Simulation summary

Calculations on SrCd2Pt (space group Cmcm) with PBEsol (remark: without LO-TO splitting) yield a maximum zone-center phonon frequency (no LO-TO splitting) of 149 1/cm. Calculations on Cu2Ge3 (space group P63/mmc) with r2SCAN (remark: without LO-TO splitting) yield a maximum zone-center phonon frequency (no LO-TO splitting) of 227 1/cm. Calculations on Ga6AsSb5 (space group R3) with PET-OMAD-S (machine-learned potential) (remark: without LO-TO splitting) yield a maximum zone-center phonon frequency (no LO-TO splitting) of 230 1/cm. Calculations on MnIn12 (space group Im-3) with SevenNet-l3i5 (machine-learned potential) (remark: without LO-TO splitting) yield a maximum zone-center phonon frequency (no LO-TO splitting) of 89 1/cm. With PET-OMat-S (machine-learned potential), we obtain for Ti3Ru4Ni2Al3 (space group P3m1) (remark: without LO-TO splitting) a maximum zone-center phonon frequency (no LO-TO splitting) of 332 1/cm. With r2SCAN+D3(BJ), we obtain for C3H6Cl6Si3 (space group P-1) (at 1 GPa) (remark: without LO-TO splitting) a maximum zone-center phonon frequency (no LO-TO splitting) of 3119 1/cm. With rVV10, we obtain for C6H7NO3 (space group P21/m) (1.5 GPa) (remark: without LO-TO splitting) a maximum zone-center phonon frequency (no LO-TO splitting) of 3178 1/cm. Calculations on Na2Hg2CaBi2 (space group R-3m) with vdW-DF-C09 (remark: without LO-TO splitting) yield a maximum zone-center phonon frequency (no LO-TO splitting) of 179 1/cm. With HSE06, we obtain for Y2FeNiGe4 (space group Amm2) (remark: without LO-TO splitting) a maximum zone-center phonon frequency (no LO-TO splitting) of 330 1/cm. Calculations on MgCoNi2B (space group P4/mmm) with PBEsol (remark: without LO-TO splitting) yield a maximum zone-center phonon frequency (no LO-TO splitting) of 675 1/cm. Calculations on C4H3BrN2 (space group P21/c) (3 GPa) with rVV10 (remark: without LO-TO splitting) yield a maximum zone-center phonon frequency (no LO-TO splitting) of 3116 1/cm. With MACE-MPA-0 (machine-learned potential), we obtain for Hf2Ti2Ge3 (space group C2/m) (remark: without LO-TO splitting) a maximum zone-center phonon frequency (no LO-TO splitting) of 236 1/cm. Calculations on CuNb (space group Pm-3m) with LDA (remark: without LO-TO splitting) yield a maximum zone-center phonon frequency (no LO-TO splitting) of 173 1/cm. With BLYP+D3(BJ), we obtain for Cs2NaP (space group P63/mmc) (remark: without LO-TO splitting) a maximum zone-center phonon frequency (no LO-TO splitting) of 189 1/cm. Calculations on Mg2HfAl (space group P4/mmm) with MACE-MPA-0 (machine-learned potential) (remark: without LO-TO splitting) yield a maximum zone-center phonon frequency (no LO-TO splitting) of 276 1/cm. With PET-OMat-S (machine-learned potential), we obtain for Mg3Hg2S4Se (space group I-4m2) (remark: without LO-TO splitting) a maximum zone-center phonon frequency (no LO-TO splitting) of 364 1/cm.